Relaxed structures from a DFT study of these cases:
- off-center Cl on Al's site in Al3Ir (P63/mmc)
- the rearranged defect that began as Cl on Ir's site in Al3Ir (P63/mmc)

They can include metastable forms and reference structures, such as a clean host or a free molecule. Learned potentials proposed many of the starting structures, and made any amorphous part.

A periodic cell (Al144ClIr47), relaxed in r2SCAN:
192
Lattice="0 14.7977 0 -12.8152 -7.3988 0 0 0 15.4916" pbc="T T T"
Al -10.567 8.567 0.484
Al -8.523 -2.428 0.565
Al -2.315 1.227 0.615
Al -8.525 4.89 0.615
Al -4.193 4.887 0.618
Al -0.085 5.091 0.615
Al -6.362 8.637 0.615
Al -0.023 12.294 0.565
Al -4.279 -2.428 0.651
Al -10.716 1.22 0.651
Al -6.426 1.183 0.664
Al -2.102 8.673 0.664
Al -12.797 -7.338 1.36
Al -10.723 -3.746 1.36
Al -8.46 7.351 1.831
Al -6.439 -3.716 1.945
Ir -10.705 -1.288 1.922
Ir -6.49 -1.277 1.905
Ir -2.102 -1.183 1.922
Ir -8.574 2.464 1.94
Ir -4.32 2.487 1.921
Al -10.68 3.735 1.945
Al -6.424 3.683 1.916
Ir -6.366 6.142 1.938
Ir -10.625 6.196 1.947
Ir -2.178 6.197 1.921
Al -4.266 7.422 1.916
Ir -8.543 9.803 1.947
Ir -4.285 9.893 1.94
Ir -0.003 9.958 1.905
Al -8.59 -0.01 2.01
Al -1.973 3.605 2.016
Al -2.15 11.144 2.01
Al -4.366 -0.036 2.15
Al -0.015 7.498 2.15
Cl -12.239 -5.265 3.03
Al -8.7 -2.598 3.174
Al -4.28 4.938 3.195
Al -12.779 5.134 3.174
Al -4.336 -2.436 3.301
Al -2.416 1.098 3.305
Al -10.737 1.274 3.301
Al -6.364 1.263 3.322
Al -8.525 4.919 3.261
Al -0.023 5.243 3.305
Al -6.386 8.623 3.261
Al -2.14 8.58 3.322
Al -10.336 8.434 3.358
Al -6.575 -1.269 4.446
Al -0.053 10.028 4.446
Al -10.612 -1.224 4.484
Al -8.562 2.428 4.506
Al -4.183 2.636 4.54
Al -0.975 3.029 4.475
Al -2.238 6.004 4.54
Al -10.648 6.115 4.541
Al -6.376 6.147 4.497
Al -8.484 9.863 4.541
Al -4.248 9.9 4.506
Al -2.11 13.501 4.484
Al -4.313 0.006 5.302
Al -0.025 7.431 5.302
Al -12.776 -7.305 5.699
Al -10.741 -3.78 5.699
Al -6.421 -3.685 5.842
Ir -8.601 -2.51 5.762
Ir -6.478 1.204 5.849
Ir -10.665 1.252 5.829
Ir -2.158 1.254 5.842
Al -10.699 3.704 5.842
Al -6.409 3.661 5.819
Ir -8.532 4.889 5.812
Ir -0.029 4.941 5.842
Ir -12.806 5.005 5.762
Ir -4.339 4.971 5.771
Al -4.239 7.419 5.819
Ir -6.364 8.643 5.812
Ir -2.146 8.707 5.849
Ir -4.281 12.31 5.829
Al -8.578 -0.041 5.904
Al -8.454 7.347 5.852
Ir -10.526 8.543 5.926
Al -2.118 11.149 5.904
Al -2.237 3.758 6.644
Al -12.728 -4.983 7.032
Al -10.818 -1.224 7.096
Al -6.278 -1.177 7.091
Al -2.213 -1.118 7.096
Al -4.366 2.23 7.147
Al -12.799 2.326 7.091
Al -8.558 2.474 7.13
Al -6.353 6.134 7.143
Al -1.978 6.366 7.147
Al -4.286 9.874 7.13
Al -8.575 -4.925 7.154
Al -10.702 6.189 7.154
Al -8.546 -2.41 8.31
Al -4.192 4.886 8.293
Al -0.05 12.306 8.31
Al -10.659 1.212 8.377
Al -6.48 1.216 8.406
Al -2.089 1.287 8.357
Al -8.55 4.946 8.369
Al -0.024 4.865 8.357
Al -10.668 8.626 8.408
Al -6.422 8.631 8.369
Al -2.158 8.703 8.406
Al -4.243 12.324 8.377
Al -2.146 3.706 9.395
Ir -12.768 -4.96 9.71
Ir -8.525 -4.921 9.696
Al -10.666 -3.688 9.683
Al -6.4 -3.684 9.67
Ir -10.661 -1.229 9.673
Ir -6.399 -1.224 9.669
Al -12.807 -0.021 9.658
Al -8.54 -0.002 9.734
Al -4.249 0.004 9.658
Ir -4.338 2.441 9.717
Ir -8.553 2.463 9.687
Al -10.689 3.685 9.67
Al -6.419 3.722 9.677
Ir -10.68 6.144 9.696
Ir -6.44 6.184 9.691
Ir -2.147 6.236 9.717
Al -8.56 7.408 9.718
Al -4.297 7.397 9.677
Ir -4.274 9.875 9.687
Ir -0.003 9.854 9.669
Al -2.132 11.096 9.734
Ir -2.13 13.546 9.673
Al -0.003 14.781 9.683
Al -4.215 4.9 10.95
Al -10.716 -6.144 10.988
Al -8.539 -2.485 10.97
Al -4.244 -2.429 11.024
Al -10.698 1.191 11.024
Al -6.372 1.246 11.023
Al -2.089 1.341 10.985
Al -0.07 4.838 10.985
Al -12.797 4.938 10.97
Al -8.572 4.936 11.018
Al -2.13 8.595 11.023
Al -6.425 8.655 11.018
Al -8.624 -4.906 12.244
Al -10.711 -1.367 12.235
Al -6.434 -1.241 12.226
Al -2.036 -1.139 12.235
Al -8.546 2.452 12.24
Al -4.226 2.473 12.244
Al -6.358 6.137 12.227
Al -2.119 6.123 12.244
Al -10.742 6.222 12.244
Al -4.26 9.874 12.24
Al -0.006 9.892 12.226
Al -12.757 -4.966 12.434
Ir -8.532 -2.475 13.515
Al -8.581 -0.022 13.546
Al -4.296 -0.015 13.529
Ir -2.203 1.223 13.52
Al -10.665 3.711 13.529
Al -6.393 3.673 13.541
Ir -12.802 4.927 13.515
Ir -4.253 4.922 13.545
Ir -0.024 4.996 13.52
Al -8.467 7.355 13.516
Al -4.241 7.399 13.541
Al 0.001 7.427 13.529
Ir -10.549 8.556 13.451
Al -6.411 11.08 13.529
Al -2.135 11.142 13.546
Ir -4.296 -2.472 13.575
Ir -6.44 1.206 13.576
Ir -10.686 1.257 13.575
Al -2.1 3.679 13.646
Ir -8.503 4.892 13.567
Ir -6.353 8.617 13.567
Ir -2.129 8.673 13.576
Al -12.783 -7.314 13.914
Al -10.737 -3.77 13.914
Al -10.708 -1.23 14.864
Al -6.406 -1.24 14.852
Al -2.153 -1.21 14.864
Al -8.551 2.429 14.878
Al -4.339 2.449 14.861
Al -12.808 2.468 14.852
Al -10.631 6.126 14.86
Al -6.36 6.138 14.877
Al -2.155 6.233 14.861
Al -8.485 9.843 14.86
Al -4.243 9.89 14.878
Al -0.067 2.505 15.39
